Q: What does PET-MAD, by classical dynamics give for sodium chromate(VI) (Fd-3m, #227) (element: Na, temperature: 800, vacancies: 2)?
A: The log₁₀ of the sodium self-diffusion coefficient (or its upper limit) from molecular dynamics with a universal machine-learning potential at 800 K with 2% of Na sites vacant is -6.23 cm²/s, the log₁₀ Na-ion conductivity (or upper bound) at 800 K with 2% Na vacancies from MD with a universal interatomic potential is -1.42 S/cm and the activation energy for Na diffusion with 2% Na vacancies from MD with a universal potential is 0.49 eV.